Formula & Symmetry & Case & Method & Remark & Result \\
\hline
tetragonal Ag$_{10}$AlAu$_{2}$Sn$_{3}$ & P4mm, tetragonal & middle impurity pair & HSE06 & doubtful & DOS within ~0.4 eV of E$_{F}$ 0.236 states/eV per atom \\
Ga4Al2PSb3As2 & P1 & - & PET-OMat-S (machine-learned potential) & - & longitudinal sound velocity v$_{l}$ (polycrystalline) 4.573 km/s; transverse elastic wave velocity in the polycrystal 2.659 km/s; Θ$_{D}$ (elastic) 295.5 K \\
hexagonal uranium sesquinitride & - & - & LDA & - & total magnetic moment per atom 0.56 μB per atom \\
tetragonal NbO$_{4}$Ru & P$\bar{4}$2$_{1}$m, tetragonal & - & r2SCAN & - & V/N 11.1 Å^3/atom \\
orthorhombic CdHg$_{2}$STe$_{2}$(1 0 0) surface & Imm2, orthorhombic & t$_{film}$ = 8.9 Å & rev-vdW-DF2 & doubtful: it includes the strain energy of another functional's geometry & surface energy per unit area 0.27 J/m² \\
monoclinic Al$_{8}$CoCu$_{2}$ & C2/m, monoclinic & - & PBEsol & - & lowest Γ-point phonon frequency excluding acoustic modes (imaginary reported as negative) 95.33 cm-1 \\
Ti2FeCoSb2 & P-4m2 & neutral Fe vacancy, 24-atom cell, from the pure elements & PET-OMat-S (machine-learned potential) & - & E$_{form}$ 0.74 eV \\
WAs2 & C2/m & Hf substituting for W, 1 in 12 & r2SCAN & - & DOS within ~0.4 eV of E$_{F}$ 0.383 states/eV per atom \\
LuBiO4 & I41/a & - & CHGNet 0.3.0 (machine-learned potential) & - & Γ-point frequency of the computational cell's topmost phonon branch 708.5 cm-1 \\
orthorhombic Fr$_{2}$O$_{4}$TaTl & Imm2, orthorhombic & neutral Vac$_{Ta}$ defect, 32-atom supercell & PBEsol & - & net magnetic moment of the simulation cell (spin only) 5 Bohr magnetons; max. atomic spin moment m$_{s}$ 1.397 Bohr magnetons \\
tetragonal AlCo$_{8}$ & I4/mmm, tetragonal & - & BLYP & - & DOS within ~0.2 eV of E$_{F}$ 1.039 states/eV per atom; spin polarisation near the Fermi level -62.28 %; max. atomic spin moment m$_{s}$ 1.466 Bohr magnetons \\
rhombohedral Bi$_{2}$Po$_{3}$ & R$\bar{3}$m, rhombohedral & sheet, number of layers: 1 & TASK & - & E$_{vac}$ − E$_{VBM}$ 5.02 eV \\
Ba2CuF6 & Cmce & neutral Cu vacancy, 36-atom cell, from the pure elements & SevenNet-l3i5 (machine-learned potential) & - & E$_{form}$ 2.37 eV \\
Ba4TaRu3O12 & R-3m & neutral Ba vacancy (site 1 of 2), 40-atom cell & HSEsol & - & net magnetic moment of the simulation cell (spin only) 8 Bohr magnetons; max. atomic spin moment m$_{s}$ 1.474 Bohr magnetons \\
triclinic CrMo$_{6}$N$_{8}$Ti & P$\bar{1}$, triclinic & neutral C$_{i}$ defect, 32-atom supercell & HSE06 & - & DOS within ~0.4 eV of E$_{F}$ 0.247 states/eV per atom \\
germanium monoxide & - & Al$_{Ge}$ defect in a sheet, Al doping level: 25% & HISS & doubtful & CBM depth below vacuum 2.77 eV \\
monoclinic AsNaS$_{2}$(1 0 0) surface & C2/c, monoclinic & t$_{film}$ = 13.2 Å & PBEsol & - & CBM depth below vacuum 3.77 eV \\
ZrReSe4 & P-1 & neutral Re vacancy, 36-atom cell & rVV10 & - & DOS within ~0.4 eV of E$_{F}$ 0.496 states/eV per atom \\
trigonal Br$_{6}$HgRbSc(11$\bar{2}$0) surface & P312, trigonal & t$_{film}$ = 14.1 Å & optPBE-vdW & - & CBM depth below vacuum 4.67 eV \\
Rb2Cd2OSe2 & C2/m & (010) surface, 4.3 Å film & HSE06 & - & CBM depth below vacuum 1.25 eV \\
monoclinic Au$_{2}$Ni$_{4}$Si$_{7}$(0 0 1) surface & C2/m, monoclinic & t$_{film}$ = 22.4 Å & r2SCAN & - & surface energy per unit area 1.97 J/m² \\
monoclinic lead titanate & P2$_{1}$/m, monoclinic & neutral Vac$_{O}$ defect (2-fold site), 30-atom supercell & HSE06 & - & computed largest energy gap near the Fermi level 1.983 eV; computed energy gap between occupied and unoccupied states 1.952 eV \\
ZrCo4P2 & P42/mnm & (001) surface, 7.0 Å film & PBEsol & - & surface energy per unit area 2.71 J/m² \\
tetragonal LaMgSn(1 0 0) surface & I4/mmm, tetragonal & t$_{film}$ = 6.8 Å & r2SCAN & - & work function 3.27 eV \\